crystal & case & functional & remark & Arrhenius activation energy of the surface reaction starting from the adsorbed state at 250 °C [eV] & log10 of the first-order rate constant for reaction of the adsorbed species, in s⁻¹, at 250 °C & decadic logarithm of the reverse reaction rate constant, k in s⁻¹, at 250 °C & decadic logarithm of the reaction probability per incident molecule at 250 °C \\
\hline
bare amorphous HfO2 & reaction [C4H9S]* + Ru(tmm)(CO)3 → [C4H9S]Ru(tmm)(CO)2* + CO (Ru(tmm)(CO)3 = tricarbonyl(trimethylenemethane)ruthenium) at a full inhibitor layer of butanethiol (bound by BuSH → C4H9S* + H*; 0.8 per nm²), 1.19 nm² cell, gas at 10 Pa & transition-state theory on ωB97M-V//r2SCAN+rVV10 & not checked against measurements; an unconfirmed saddle; one patch of a glass that a learned potential made; with estimated vibrations & 1.72 & -3.5 & 2.1 & -9.5 \\